Calculated properties

PET-OMat-S (machine-learned potential) run on AuIn4 (Ccce), (110) surface, 8.3 Å film finished: surface energy per unit area = 0.43 J/m^2
GGA-PBE run on orthorhombic VScSi2(100) (Pmn21), thickness t = 7.2 Å finished: surface energy per unit area = 1.68 J/m^2
GGA-PBE run on Zr3Ta2C5 (R-3m), (100) surface, 8.4 Å film finished: surface energy per unit area = 4.01 J/m^2
MEAM (force field) run on tetragonal NiCoFe(100) (I4mm), thickness t = 6.2 Å finished: surface energy per unit area = 2.16 J/m^2
MACE-MPA-0 (machine-learned potential) run on omega-phase Hf(0001), thickness t = 7.1 Å finished: surface energy per unit area = 1.84 J/m^2
GGA-PBE run on ε-Cu3Sn (Pmmn), (100) surface, 8.5 Å film (remark: doubtful: it includes the strain energy of another functional's geometry) finished: surface energy per unit area = 0.76 J/m^2
SevenNet-0 (machine-learned potential) run on NbW (Cmmm), (100) surface, 8.0 Å film finished: surface energy per unit area = 3.35 J/m^2
DFT-LDA run on hexagonal close-packed Lu(0001), thickness t = 8.0 Å (remark: doubtful: it includes the strain energy of another functional's geometry) finished: surface energy per unit area = 1.32 J/m^2
GGA-PBEsol run on monoclinic ordered Sc0.75Al0.25N(010) (C2/m), thickness t = 7.7 Å finished: surface energy per unit area = 2.88 J/m^2
SevenNet-0+D3(BJ) (machine-learned potential) run on trigonal B2AsSb(11-20) (P3m1), thickness t = 5.3 Å finished: surface energy per unit area = 1.18 J/m^2
r²SCAN run on alpha-Ta2C(10-10), thickness t = 13.4 Å finished: surface energy per unit area = 3.87 J/m^2
revPBE run on hexagonal WHfN2(11-20) (P-6m2), thickness t = 5.8 Å (remark: doubtful: it includes the strain energy of another functional's geometry) finished: surface energy per unit area = 2.33 J/m^2